r2SCAN meta-GGA gives CsAlF3 (Fm-3m) an electronic part of the relative permittivity at the r²SCAN level of 2.70.
r2SCAN meta-GGA gives WCrRe2B2 (Fmm2) a magnetic moment of 0.22 μB per atom.
r2SCAN meta-GGA predicts that tetragonal Zr4AlSi (P4/mcc, #124) has an average volume per atom of 20.2 Å³ per atom.
HSE06 hybrid DFT predicts that rhombohedral SbF3 (antimony trifluoride) (R-3, #148) has a calculated smallest direct gap of 6.52 eV.